compound; method; remark; result
Co on W's site beside a vacancy of S in free-standing monolayer 2H-WS2; rev-vdW-DF2; not checked against measurements; formation energy when neutral (from hcp Co, bcc W and α-S) 5.03 eV
Hf interstitial inside the layer of free-standing monolayer 1T-HfS2; r²SCAN+rVV10; "depends on the cell's size; a carrier spreads over the cell; the same atoms are lower as another defect; not checked against measurements"; "neutral-defect formation energy with μ_Hf from hcp Hf 2.17 eV; neutral-state formation energy at the Hf-rich chemical potential limit 2.17 eV; neutral-state formation energy at the S-rich chemical potential limit 7.37 eV"